- am-InGaZnO₄, O atom (bonded to 1 In, 1 Ga and 2 Zn; 2.87 Å from the defect) at interstitial H (charge -1; as H on metal; nearest metals In at 1.8 Å, In at 2.0 Å, Ga at 2.7 Å, Zn at 2.7 Å and Zn at 3.0 Å): r²SCAN (remark: such values missed their lab check; a learned potential made the glass; usually not the lowest form at this charge; includes a lasting rearrangement of the glass) NQCC C_Q for ¹⁷O 2.92 MHz, asymmetry parameter of the nuclear quadrupole interaction 0.60